1. orthorhombic RhSi (rhodium silicide) (Pnma), Br bound to the Rh vacancy, Br next to 6 Si and 1 Rh: r2SCAN meta-GGA Br vibrational energy ħω (lowest of three modes, frozen host lattice) 22 meV, energy quantum of the second-highest of the three localised bromine vibrations with the host held fixed 24 meV, ħω_max of the three Br modes (fixed host) 25 meV
2. cubic ZrN (zirconium mononitride) (Fm-3m), Br bound to the N vacancy, Br next to 6 Zr and 12 N: r2SCAN meta-GGA Br vibrational energy ħω (lowest of three modes, frozen host lattice) 31 meV, energy quantum of the second-highest of the three localised bromine vibrations with the host held fixed 31 meV, ħω_max of the three Br modes (fixed host) 31 meV
3. hexagonal VSi2 (vanadium disilicide) (P6_222), interstitial Br atom (Br(i)), most stable site, Br takes a site of Si and pushes that atom out, Br next to 5 V and 9 Si, host Si displaced off the lattice sites: r2SCAN meta-GGA Br vibrational energy ħω (lowest of three modes, frozen host lattice) 23 meV, energy quantum of the second-highest of the three localised bromine vibrations with the host held fixed 23 meV, ħω_max of the three Br modes (fixed host) 26 meV
4. Ru2Al3 (I4/mmm), Br migration by the interstitial mechanism, at the highest saddle for diffusion in three dimensions, Br next to 4 Al and 2 Ru: r2SCAN meta-GGA lower local-mode energy ħω_⊥ of bromine transverse to the path (frozen host) 35 meV, energy ħω of the higher of the two Br modes transverse to the diffusion path (frozen lattice) 43 meV